Simulation summary

Calculations on Ir2B in P21/m with r2SCAN yield a net moment of 0.00 μB per atom.

Calculations on La4Ti3O12 in R-3 with PBEsol yield a net moment of 0.00 μB per atom.

With r2SCAN, we obtain for silicon carbide in R-3m a net moment of 0.00 μB per atom.

With r²SCAN+D4, we obtain for CuGaF4 in P21/c a net moment of 0.00 μB per atom.

Calculations on MgZn2As2 in Ibca with r2SCAN yield a net moment of 0.00 μB per atom.

Calculations on zirconium nitride fluoride in P21/m with r2SCAN yield a net moment of 0.00 μB per atom.

Calculations on NaNi3O6 in C2/m with r²SCAN+U (remark: the magnetic order is undecided) yield a net moment of 0.10 μB per atom.

With r²SCAN+rVV10, we obtain for Cs2PtI6 in Fm-3m a net moment of 0.00 μB per atom.

Calculations on Ca2OBr2 in P21/c with r2SCAN yield a net moment of 0.00 μB per atom.

Calculations on V2Te2O7F2 in P-1 with r²SCAN+U+rVV10 (remark: the magnetic order is undecided) yield a net moment of 0.15 μB per atom.

With r2SCAN, we obtain for GeSi8C9 in Imm2 a net moment of 0.00 μB per atom.

With r²SCAN+rVV10, we obtain for Au2Hg in Immm a net moment of 0.00 μB per atom.